Simulation summary

With SOGGA, we obtain for LaNiSnSi (001) [Cmcm] (film thickness 6.5 Å) a mean density of states in a window of roughly ±0.2 eV centred on E$_F$ of 0.891 states/eV per atom.
With HSE06, we obtain for Sb substituting for Te (site 3 of 4) in Zn2SeTe [P3m1] (1 in 12) (remark: doubtful: it includes the strain energy of another functional's geometry) a substitution energy of 1.7 eV.